With rSCAN, we obtain for tungsten at the niobium position (W_Nb) in tantalum niobium carbide TaNb2C3 (P-3m1, No. 164) (1 in every 8 substituted) a density of states within about 0.4 eV of the Fermi energy of 0.330 states/eV per atom.
Calculations on a neutral Bi-on-In antisite (14-fold site) in In2Bi (P63/mmc) (36-atom cell) with DFT-LDA yield a density of states within about 0.4 eV of the Fermi energy of 0.467 states/eV per atom.
With HSE, we obtain for a 2D sheet of ordered In0.5Ga0.5Se (P3m1, No. 156) (2-layer-thick film) a calculated bandgap energy of 1.82 eV.
With HSE06@PBE, we obtain for a 2D sheet of SnSSe (Cm, No. 8) (thickness 1 layer) (remark: doubtful) an E_vac − E_CBM of 5.01 eV.